Calculated properties

aqueous cleavage of the Si-O bond of Si(OH)3-OC(O)CH3 (a cluster model of deposited SiO2) by HF, plus 3 explicit H2O, etchant conc. 1 M, proceeding associatively by r2SCAN-D4/SMD//B3LYP-D4 (remark: this method missed its lab check) → Gibbs energy barrier at 25 °C (largest rise from the reactants or any minimum reached first) 31.7 kJ/mol, log10 of the Eyring rate per bond in s⁻¹ (25 °C, 1 mol/L of etchant) 7.2
AlN(0001), with three F for every four top Al atoms, Cl atom (bonded to Si, and to Al of the surface; Cl-Si 2.34 Å, Cl-surface Al 2.33 Å; one of 2 alike) of intact adsorbed SiCl4, coverage 1.00 per nm² by r2SCAN+rVV10 (remark: the slab has an unscreened polarization field; at best metastable, as a reacted form is lower; a bond of the surface opens) → height above the adsorbate-free surface's top heavy atom 0.5 Å
NH3 adsorbate on Rh(211) precovered with acetylacetonate (acac) at an areal density of 1.7 nm⁻², 1.78 nm² cell, acac: acetylacetonate by r2SCAN+rVV10//rev-vdW-DF2 (remark: the same calculation in rev-vdW-DF2 missed its lab check on clean surfaces; the slab's lower magnetic state isn't used; the clean surface's cell may differ in width) → change in adsorption energy from the clean surface (positive if weaker) -0.17 eV
amorphous In-Ga-Zn oxide (In:Ga:Zn = 2:1:3), O atom (neighbours Zn at 1.93 Å (which has 4 O), Zn at 2.01 Å (3 O), Zn at 2.07 Å (4 O), In at 2.21 Å (6 O); 3.2 Å from the defect) at interstitial H (charge -1; as H on metal; nearest metals Zn at 1.7 Å, Zn at 1.9 Å, Zn at 2.5 Å, Zn at 2.8 Å and Zn at 3.1 Å) by r2SCAN ΔSCF (remark: not checked against measurements; a learned potential made the glass; usually not the lowest form at this charge; includes a lasting rearrangement of the glass; without the cell's charged background, about 0.2 eV higher per unit of positive charge) → core-level O 1s binding-energy shift (relative to its element's mean in the defect-free film) -0.10 eV
boron nitride in F-43m, no. 216, Sc_B defect, charge 0, atom: B with 4 N at 1.53 to 1.57 Å, 5.1 Å from the defect by PBEsol ΔSCF on r2SCAN geometries (remark: such values missed their lab check, which had only other elements) → core-level B 1s binding-energy shift (relative to the perfect crystal) -0.11 eV
α-cristobalite SiO2(101) with a single-silanol density of 4.9 nm⁻², band of the Si-O stretch of OH bonded to La and Si (mixed with the motion of the slab's own bonds; the higher in wavenumber of 2 such; one mode per cell) at the reacting site after the step La-O-H* + HfCl4 → La-O-HfCl3* + HCl (earlier: LaCp3 binds at O-H and loses Cp as CpH, then H2O replaces the grafted group's Cp with OH, releasing CpH (twice)), in-plane cell area of 1.6 nm² by r2SCAN+rVV10 (remark: the product may have lower forms) → mean length of the stretching bonds 1.622 Å, Cartesian force constant between the bond's two atoms (along the bond) 25.8 eV/Å², share of the named motion in the band 58 %
LaAlO3 glass, reaction Al-O + HCl → Al-Cl + H-O of one molecule with one Al-O bond, at a 1.76 Å scissile bond chosen as representative, where the attacked aluminum has 4 O ligands and the leaving oxygen binds 2 Al and 1 La at 120° and 134° to the bond by PBE0-D3(BJ) on r2SCAN+rVV10 geometries (remark: the same calculation in r2SCAN+rVV10 missed its lab check on reaction energies; a learned potential made the glass; other bonds change too; the search is unsure in glasses with a metal; the molecule falls apart with no barrier; the attacked bond doesn't fully break) → reaction energy (from the free gas and the empty glass, negative if favourable) 0.57 eV
H2* dissociation to 2 H* on Mo(321) + 1.8 PhEt/nm², 1.67 nm² cell, PhEt: ethylbenzene by RPBE//rev-vdW-DF2 → reverse activation barrier from the separately adsorbed products 0.75 eV, energy of the transition state relative to the gas-phase reactant 0.01 eV
diffusion of the Si vacancy along the (103)[010] symmetric tilt grain boundary in C11b MoSi2 by r2SCAN (remark: not checked against measurements) → migration barrier in the easiest direction minus the bulk's, plus the segregation energy -1.07 eV
α-aluminium oxide in R-3c, no. 167, Ta_i defect, charge -1, spin 1, about C1 symmetry, nucleus: O with 3 Al at 1.86 to 1.94 Å and 1 Ta at 2.14 Å, 2.14 Å from the atom with the most spin by r2SCAN on HSE06 geometries (remark: this charge is never the stable one; the ground state is unsure) → quadrupole coupling eQVzz/h of ¹⁷O -1.28 MHz, net spin on the atom (in its Voronoi cell) 0.095 electrons
Ta in Im-3m, randomly placed Re atoms on Ta sites, 12.0 per 100 lattice sites by PBEsol → density 17.7 g/cm³, volume change from the perfect crystal with as many sites (uncertain by 0.5 points or more) -2.7 %
4H-SiC in P63mc, Cl on C's site next to Mg on Si's site, 4H polytype, charge 0, spin 1/2, on the hexagonal site of C and the quasi-cubic site of Si, about C1 symmetry, nucleus: Si with 3 C at 1.83 Å, 1 Cl at 2.47 Å and 3 Si at 2.61 to 2.64 Å, with the most spin by PBEsol on HSE06 geometries → net spin on the atom (in its Voronoi cell) 0.265 electrons
a-InZnO (In:Zn = 5:1), O atom (bonded to 2 In and 2 Zn; 3.39 Å from the defect) at interstitial H (charge +1; as a hydroxyl; nearest metals In at 2.4 Å, In at 2.6 Å, Zn at 2.8 Å, In at 2.8 Å and In at 2.8 Å) by LAK on r2SCAN geometries (remark: such values missed their lab check; a learned potential made the glass) → quadrupole coupling C_Q of ¹⁷O 2.01 MHz
Ga2O3 in the amorphous phase, Ga atom (bonded to 5 O; 3.02 Å from the defect) at an O vacancy holding two H (charge 0; as two H on metals; the missing O was bonded to 3 Ga; nearest metals Ga at 1.6 Å, Ga at 2.0 Å, Ga at 2.1 Å, Ga at 3.0 Å and Ga at 3.6 Å) by HSE06 on r2SCAN geometries (remark: such values missed their lab check; a learned potential made the glass) → quadrupole coupling C_Q of ⁷¹Ga 21.5 MHz
reaction Ta(NH2)Cp(CO)3* → TaCp(CO)3* + NH2* on N-terminated ε-TaN(10-11) by r2SCAN+rVV10//rev-vdW-DF2 (remark: this method puts whole depositions too far uphill) → reaction energy (each species adsorbed separately) -1.81 eV
a-GaZnO (Ga:Zn = 2:1), Ga atom (bonded to 4 O; 3.56 Å from the defect) at an O vacancy holding one H (charge +1; as H on metal; the missing O was bonded to 3 Ga; nearest metals Ga at 1.6 Å, Ga at 2.2 Å, Ga at 2.7 Å, Zn at 3.2 Å and Ga at 3.5 Å) by HSE06 on r2SCAN geometries (remark: such values missed their lab check; a learned potential made the glass) → quadrupole coupling C_Q of ⁷¹Ga -9.9 MHz